Computed values

Within BEEF-vdW against the same mixture relaxed again, Mo3C2H [P63/mmc, hexagonal] (compare: mixture) is found to have a ΔE vs. competing-phase mixture (BEEF-vdW) of 90 meV per atom. Within r2SCAN+rVV10, ZnRh2SnO6 [R3] is found to have a volume of 10.9 Å^3/atom. Within r²SCAN, Ti4GeSi7 [P-1] is found to have a formation energy of -0.52 eV per atom. Within r2SCAN+rVV10, Zn3HfPN5 [P21/c] is found to have a crystal density of 7.04 g/cc, a signed distance to the hull of all other phases (positive above) of 122 meV per atom and a crystal binding energy relative to isolated atoms of 4.66 eV per atom.